Calculated properties

Cs3NaZn2F8 in P-3m1
functional: DFT (r2SCAN)
formation energy: -2.81 eV per atom